First-principles data

abhurite (Cl16H14O20Sn21)
functional: r2SCAN
n-type DOS effective mass: 5.7 m0
electron effective density of states (Nc) at 300 K: 3.4e+20 per cm³
energy separation between the two lowest conduction bands: 0.00 eV
hole effective mass m_p*: 18 m0
DOS effective mass m*_DOS (holes): 11 m0
valence-band effective DOS at 300 K: 8.9e+20 per cm³

Ag3F8Te (C222, #21)
functional: r2SCAN
fractional change in magnetic moment per fractional change in volume: -0.04
bulk modulus −V(∂P/∂V): 19.4 GPa

As5Ni6Zr3 (Pmmn, #59)
functional: r2SCAN
Zr 4d PDOS at E_F (states/eV/Zr atom): 0.77
Ni 3d PDOS at E_F (states/eV/Ni atom): 0.50
As 4s PDOS at E_F (states/eV/As atom): 0.017
As 4p PDOS at E_F (states/eV/As atom): 0.20

Ge4Pt2Rh (C2/m, #12)
functional: r2SCAN
elastic tensor component C44: 66.1 GPa
elastic tensor component C55: 87.7 GPa
elastic tensor component C66: 85.1 GPa
elastic tensor component C15: -27.0 GPa
elastic tensor component C25: 3.7 GPa
elastic tensor component C35: -0.3 GPa

Ga3MgRh4 (Pmmm, #47)
functional: r2SCAN
E_form: -0.77 eV per atom

Zr5Sn (P-62m)
functional: r2SCAN
Re(ε) at 633 nm: -4.0
dielectric loss factor ε″ at 633 nm wavelength: 30

PdSiY (Pmmn, #59)
functional: r2SCAN
unscreened free-electron (Drude) plasma energy: 3.15 eV
minimum Drude plasma frequency over polarization directions: 2.59 eV
lowest plasmon energy ħω_pl: 15.56 eV
total solar absorptance of an opaque surface: 51 %
visible light transmittance of a 10 nm film: 29 %
width of the photon-energy range with hyperbolic dispersion: 0.00 eV

In2Sr8Tl (C2/m, #12)
functional: r2SCAN
average Bader charge of Sr: 1.11 e
average Bader charge of Tl: -3.00 e
average Bader charge of In: -2.93 e

HPPaRu (P4/nmm, #129)
functional: r2SCAN
density of states at the Fermi energy including spin-orbit interaction: 0.56 per eV per atom

FeIrO6Zn (P-31c, #163)
functional: HSE06
calculated band gap E_g: 1.22 eV

CuNiO4Rh (Imma, #74)
functional: r2SCAN+U
E_form: -0.99 eV per atom

Ag2F8SrTl (P2/m, #10)
functional: r2SCAN
V/N: 14.4 Å³ per atom